In the lab, unstrained SiO2 (quartz, P3121) shows a band gap of 9.0 eV (approximate).
Q: What does mBJ give for alpha-quartz SiO2 [P3121] (+2% biaxial strain in the (0001) plane)?
A: The calculated bandgap is 8.38 eV.

Experimentally, Cu (Fm-3m) at ambient pressure has a band gap of 0 eV (a metal, no gap).
Q: What does DFT-PBEsol give for Cu [Fm-3m] (4 GPa)?
A: The calculated bandgap is 0.00 eV.

In the lab, unstrained ZnS0.5Te0.5 (alloy) shows a band gap of 2.36 eV.
Q: What does HSE06@PBE give for ordered ZnS0.5Te0.5 [R3m] (+2.25% biaxial strain in (0001), no Poisson relaxation)?
A: The calculated bandgap is 1.10 eV.

In the lab, MoIr (Pmma) shows a band gap of 0 eV (a metal, no gap).
Task: estimate the revTPSS result for AuCd-type MoIr.
Answer: calculated bandgap 0.00 eV